* lead aluminate (PbAl2O4) [Ama2]: r2SCAN meta-GGA (remark: signs depend on the cell's orientation) piezoelectric strain coefficient (d15) -7.6 pC/N, piezoelectric strain coefficient (d24) -27.2 pC/N, piezoelectric strain coefficient (d31) -3.2 pC/N, piezoelectric strain coefficient (d32) -2.8 pC/N, piezoelectric strain coefficient (d33) 3.5 pC/N
* ordered AgIn0.5Ga0.5TeSe [C2]: r2SCAN+rVV10 and r2SCAN (remark: signs depend on the cell's orientation) piezoelectric strain coefficient (d34) 12.4 pC/N, piezoelectric strain coefficient (d36) 0.2 pC/N
* ordered Hf0.5Zr0.5GeO4 [I-4m2]: r2SCAN meta-GGA (remark: signs depend on the cell's orientation) piezoelectric strain coefficient (d15) 0.4 pC/N, piezoelectric strain coefficient (d31) 0.0 pC/N
* VAlSr2O5 [Ima2]: r2SCAN+U and HSE06 (remark: signs depend on the cell's orientation) piezoelectric strain coefficient (d15) -6.0 pC/N, piezoelectric strain coefficient (d24) -2.4 pC/N, piezoelectric strain coefficient (d31) -3.4 pC/N, piezoelectric strain coefficient (d32) -0.5 pC/N, piezoelectric strain coefficient (d33) 2.0 pC/N
* NbAg3Te2S2 [Cmm2]: r2SCAN+rVV10 and r2SCAN (remark: signs depend on the cell's orientation) piezoelectric strain coefficient (d15) 11.1 pC/N, piezoelectric strain coefficient (d24) -12.3 pC/N, piezoelectric strain coefficient (d31) 0.7 pC/N, piezoelectric strain coefficient (d32) -2.1 pC/N, piezoelectric strain coefficient (d33) -0.3 pC/N
* SnCuDy3S7 [P63]: r2SCAN meta-GGA (remark: signs depend on the cell's orientation) piezoelectric strain coefficient (d14) 2.5 pC/N, piezoelectric strain coefficient (d15) 5.6 pC/N, piezoelectric strain coefficient (d31) 5.9 pC/N, piezoelectric strain coefficient (d33) -17.6 pC/N
* MgCu2SiTeSe3 [Cm]: r2SCAN meta-GGA (remark: signs depend on the cell's orientation) piezoelectric strain coefficient (d11) 0.1 pC/N, piezoelectric strain coefficient (d12) 0.4 pC/N, piezoelectric strain coefficient (d13) -1.0 pC/N, piezoelectric strain coefficient (d15) 3.2 pC/N, piezoelectric strain coefficient (d24) -1.3 pC/N, piezoelectric strain coefficient (d26) -1.7 pC/N
* GeVO4 [I41md]: r2SCAN+U and HSE06 (remark: signs depend on the cell's orientation) piezoelectric strain coefficient (d15) 2.7 pC/N, piezoelectric strain coefficient (d31) 1.8 pC/N, piezoelectric strain coefficient (d33) -4.3 pC/N
* BeZn2O3 [Imm2]: r2SCAN meta-GGA (remark: signs depend on the cell's orientation) piezoelectric strain coefficient (d15) -6.2 pC/N, piezoelectric strain coefficient (d24) 7.9 pC/N, piezoelectric strain coefficient (d31) -2.0 pC/N, piezoelectric strain coefficient (d32) 3.3 pC/N, piezoelectric strain coefficient (d33) -1.6 pC/N
* BaSc2F8 [C2]: r2SCAN meta-GGA (remark: signs depend on the cell's orientation) piezoelectric strain coefficient (d14) -14.9 pC/N, piezoelectric strain coefficient (d16) -2.4 pC/N, piezoelectric strain coefficient (d21) -2.1 pC/N, piezoelectric strain coefficient (d22) 10.3 pC/N, piezoelectric strain coefficient (d23) -2.4 pC/N, piezoelectric strain coefficient (d25) -3.2 pC/N
* Ga2Te3 [Imm2]: r2SCAN+rVV10 and r2SCAN (remark: signs depend on the cell's orientation) piezoelectric strain coefficient (d15) 5.8 pC/N, piezoelectric strain coefficient (d24) 7.2 pC/N, piezoelectric strain coefficient (d31) 1.0 pC/N, piezoelectric strain coefficient (d32) 1.8 pC/N, piezoelectric strain coefficient (d33) 1.9 pC/N
* FeGd3O6 [Cmc21]: r2SCAN+U and HSE06 (remark: signs depend on the cell's orientation) piezoelectric strain coefficient (d15) 5.2 pC/N, piezoelectric strain coefficient (d24) 2.8 pC/N, piezoelectric strain coefficient (d31) -0.3 pC/N, piezoelectric strain coefficient (d32) -1.2 pC/N, piezoelectric strain coefficient (d33) 1.3 pC/N